Computed values

According to LDA, Al2B4N3P3 (Cm) (remark: doubtful: it includes the strain energy of another functional's geometry) has a formation energy of -0.53 eV atom⁻¹.
According to PBE, cubic AlFe6N2Sb (Fm-3m) has a formation energy of -0.08 eV atom⁻¹.
According to PBEsol, trigonal AsIn3P2 (P3m1) has a formation energy of -0.19 eV atom⁻¹.
At the PET-OMat-S (machine-learned potential) level, tetragonal AlSe4V (I-4) shows a formation energy of -0.57 eV atom⁻¹.
According to PBE, rhombohedral O6PtSr4 (R-3c) (remark: doubtful: it includes the strain energy of another functional's geometry) has a formation energy of -2.23 eV atom⁻¹.
According to PBE, HfV2O6 (P-3m1) has a formation energy of -2.42 eV atom⁻¹.
At the SevenNet-l3i5 (machine-learned potential) level, tetragonal AsKLi2O4 (I-42m) shows a formation energy of -1.82 eV atom⁻¹.
At the r2SCAN level, tetragonal HfO6SnSr2 (I4/m) shows a formation energy of -3.08 eV atom⁻¹.
According to rVV10, monoclinic PtS4Sn (C2/m) has a formation energy of -0.50 eV atom⁻¹.
At the PBEsol level, tetragonal CuO2P (P4mm) (remark: doubtful) shows a formation energy of -0.54 eV atom⁻¹.
At the PBE level, hexagonal NiP2Zr2 (P6_3/mmc) shows a formation energy of -1.32 eV atom⁻¹.
According to PET-OMAD-S (machine-learned potential), orthorhombic Ca3Sb4Zn4 (Immm) has a formation energy of -0.48 eV atom⁻¹.
According to PBEsol, tetragonal Co4NiSi10 (I4/mmm) has a formation energy of -0.58 eV atom⁻¹.
At the PBE level, tetragonal BC2Sc2 (I4/mmm) shows a formation energy of -0.62 eV atom⁻¹.
According to PBE, MoTiSi2 (R-3m) has a formation energy of -0.13 eV atom⁻¹.
According to r2SCAN, orthorhombic Cu3In2Ni3 (Pmm2) has a formation energy of -0.04 eV atom⁻¹.
According to PBEsol, LiGaO2 (Pna21) has a formation energy of -2.10 eV atom⁻¹.
At the r2SCAN level, filled skutterudite CaOs4Sb12 (Im-3) shows a formation energy of -0.17 eV atom⁻¹.
According to PBE, hexagonal N3NbTa2 (P-6) has a formation energy of -1.23 eV atom⁻¹.
According to PBE, trigonal Mg3SSeTe (P3m1) has a formation energy of -1.14 eV atom⁻¹.
According to LDA, BaSiSO6 (F-43m) has a formation energy of -1.85 eV atom⁻¹.
At the r2SCAN level, tetragonal AlAs2BiGa2 (I-4m2) (remark: doubtful: it includes the strain energy of another functional's geometry) shows a formation energy of -0.31 eV atom⁻¹.
According to r2SCAN, trigonal ordered NbS1.5Te0.5 (P3m1) (remark: doubtful: it includes the strain energy of another functional's geometry) has a formation energy of -0.96 eV atom⁻¹.
According to PBE, 21R-CSi has a formation energy of -0.24 eV atom⁻¹. Experimentally, CSi (phase not stated) has a formation enthalpy of -65.3 kJ/mol (298 K, marked uncertain).
At the LDA level, monoclinic InO3Sc (C2/m) (remark: doubtful: it includes the strain energy of another functional's geometry) shows a formation energy of -2.80 eV atom⁻¹.
At the PBE level, monoclinic CdO6Pb4Zn (Cm) shows a formation energy of -1.04 eV atom⁻¹.
At the PET-OMat-S (machine-learned potential) level, AlCu (P4/nmm) (remark: doubtful: it relaxed to a cell whose proportions differ from the given one's by over 8%) shows a formation energy of -0.09 eV atom⁻¹. Experimentally, AlCu (C2/m) has a formation enthalpy of -9.8 kcal/mol (298 K).
At the PBE+D3(BJ) level, trigonal Re2S2SeTe (P3m1) shows a formation energy of -0.17 eV atom⁻¹.
At the PET-OMat-S (machine-learned potential) level, Cr3TlB4 (Pmmm) shows a formation energy of -0.13 eV atom⁻¹.
According to AM05, trigonal BeCd3Se2Te2 (P3m1) has a formation energy of -0.31 eV atom⁻¹.
At the PET-OMat-S (machine-learned potential) level, monoclinic GeSi3TaTi3 (Pm) shows a formation energy of -0.63 eV atom⁻¹.
According to LAK, monoclinic GeNi2Pd2Si3 (Pm) (remark: doubtful: it includes the strain energy of another functional's geometry) has a formation energy of -0.25 eV atom⁻¹.